Within DFT-r2SCAN, Ca$_2$PbHfO$_6$ in P2$_1$/m (partner: Ag(111)) is found to have a work of adhesion to Ag(111) by r2SCAN of 1.09 J/m².